Compound, System, Theory, Remark, Si 2p core-level shift with respect to the mean binding energy in the silicon interior [eV], Initial-state Si 2p CLS (vs. Si interior average) [eV], Core-hole screening contribution to the Si 2p shift with respect to the average line inside the elemental silicon [eV]
SiO2 on (110)-oriented Si, Si atom (bonded to 4 O at 1.60 to 1.63 Å; 5.1 Å into the amorphous SiO2 from the interface) in a stack, PBEsol ΔSCF on HSE06 geometries, atoms' shifts narrowly missed their lab check; one small model of the interface; the frozen core made Si's shifts 12% too large in test molecules; includes this model's interface dipole, 3.81, 1.43, 2.38